crystal	space group	case	functional	remark	result
TaN	P-6m2	WC-type structure, in shear on (10-10) along [0001], other stresses relaxed	GGA-PBEsol	the same calculation in r2SCAN missed its lab check	ideal shear strength (first peak of the true stress) 27.1 GPa
substrate-free HfO2 film 10 cation layers thick, cut parallel to the (110) plane of the monoclinic P21/c crystal	-	bare surfaces	r²SCAN+rVV10	not checked against measurements	mean bond length of O bound to 2 cations (at the surface) 1.98 Å; mean Bader charge of O bound to 2 cations (at the surface) -1.25 e; mean bond length of O bound to 3 cations (at the surface) 2.10 Å; mean Bader charge of O bound to 3 cations (at the surface) -1.31 e
the aqueous cleavage of the Si-O bond of Si(NHSiH3)2(OH)-OSiH3 (a cluster model of silicon oxynitride) by F⁻	-	3 further explicit waters, etchant at 1 mol/L, associative path	ωB97M-V/SMD//B3LYP-D4	this method missed its lab check	electronic energy of the reactant complex relative to the separated reactants -52.0 kJ/mol; electronic energy of the first transition state relative to the separated reactants (Si-F forms) -31.1 kJ/mol; electronic energy of the intermediate relative to the separated reactants (adduct) -70.1 kJ/mol; electronic energy of the second transition state relative to the separated reactants (Si-O breaks) -6.5 kJ/mol; electronic energy of the product complex relative to the separated reactants -28.2 kJ/mol
the aqueous reaction CH3COOH + Si(OH)3(OSiF(OH)2) → SiF(OH)2(OC(O)(CH3)) + Si(OH)4	-	undissociated molecules at 1 mol/L in pure water, no explicit solvent	LC-ωPBE-D3(BJ)/SMD//B3LYP-D4	checked against only a few measurements	Gibbs energy of reaction at 25 °C 32.5 kJ/mol
amorphous Si28B24N54C8H10 cell representing SiBCN with 8 at.% H	-	one triplet O2 molecule, at the bottleneck of one simulation cell, centered 0.59 Å from the nearest atom of the unperturbed glass, shortest guest–host contact O···Si 1.92 Å	PBE0-D3(BJ) on r²SCAN+rVV10 geometries	not checked against measurements; the glass is a bond-switching model; bonds of the glass change; the search can miss sites where the gas takes an electron or reacts; for the intact gas, which may also react with the glass; the gas reacts beyond the saddle; counted from a lower form of the glass; the gas is partly an ion, which semilocal DFT favours; some of the gas's spin passes to the glass; another electronic state may be lower	barrier to permeation (highest point of the easiest path through the glass, relative to the free gas) 2.49 eV; barrier to diffusion (highest point of the easiest path through the glass, relative to the lowest site) 2.63 eV
V_O + S near the interface of a-HfO2 on a-In3GaZn2O8	-	a-HfO2 side of interface 1, d = 0.1 Å	HSE	one site in one model	net spin moment (charge state +2) 0.00 μB; length of the S atom's shortest bond, to O (charge state +2) 1.67 Å; intrinsic atomic orbital (IAO) charge of the S atom (charge state +2) -0.12 e
amorphous multicomponent oxide with In, Ga and Zn cations in a mole ratio of 4:1:1	-	O atom (neighbours Ga at 1.80 Å (which has 4 O), In at 2.13 Å (6 O), In at 2.14 Å (6 O)), pristine, quenched model 4	HSE06 ΔSCF on r²SCAN geometries	not checked against measurements; a learned potential made the glass	core-level O 1s binding-energy shift (relative to its element's mean in the defect-free film) 0.17 eV
amorphous In-Ga-Zn oxide (In:Ga:Zn = 1:2:1)	-	O atom (of a hydroxyl; neighbours In at 2.17 Å (which has 6 O), In at 2.21 Å (6 O), In at 2.63 Å (5 O); H at 0.972 Å; 0.97 Å from the defect) at an O vacancy holding two H (charge +2; as one H on metal and a hydroxyl; the missing O was bonded to 2 In, 1 Ga and 1 Zn; nearest metals Zn at 2.0 Å, Ga at 2.1 Å, In at 2.5 Å, In at 2.9 Å and Ga at 3.2 Å)	LAK on r²SCAN geometries	such values missed their lab check; a learned potential made the glass	quadrupole coupling C_Q of ¹⁷O -6.36 MHz; field-gradient asymmetry η 0.21
polar Pca2₁ HfO2 containing Ba on 3.12% of cation sites together with compensating O-site vacancies on 1.56% of O sites	-	ε = -2% (biaxial), (111) film, Hf31BaO63 SQS supercell, uniform P reversal, oxygen moving across the cation planes via a Pbcm structure	DFT-LDA	the same calculation in r2SCAN+rVV10 missed its lab check; real films switch at far lower fields	intrinsic coercive field from the path's steepest slope (forward) 19.2 MV/cm; intrinsic coercive field from the path's steepest slope (backward) 23.1 MV/cm
isolated system of one neutral calcium atom and one neutral krypton atom	-	lowest-energy state found, with respect to the isolated atoms	scalar-relativistic LDA	not checked against measurements	interaction energy (3.25 Å apart) 0.035 eV; interaction energy (3.5 Å apart) -0.012 eV; interaction energy (3.75 Å apart) -0.037 eV; interaction energy (4 Å apart) -0.047 eV
loss of one H atom from adsorbed TiHBr3 to the surface, forming TiBr3* and H*, on Al-terminated Al3Ti(110)	-	-	harmonic transition-state theory on RPBE//rev-vdW-DF2	the program warned about an electronic state	log10 of the backward rate constant in s⁻¹ (300 °C, per site at unit coverages) 10.5
Ir	Fm-3m	Cu substituting for Ir at the (111) coherent twin boundary	RPBE on r²SCAN geometries	not checked against measurements	segregation energy (on the site nearest the fault plane, negative if bound) -0.168 eV